hexagonal tungsten monocarbide in P-6m2, Nb in dilute solid solution / DFT (r2SCAN) / W-site substitutional solution enthalpy of Nb: -0.36 eV / enthalpy of solution of Nb substituting for W at the solubility limit: 0.93 eV / Nb_W defect relaxation volume ΔV_rel: 2.0 Å³ / E_b(Nb_W–vacancy): 0.39 eV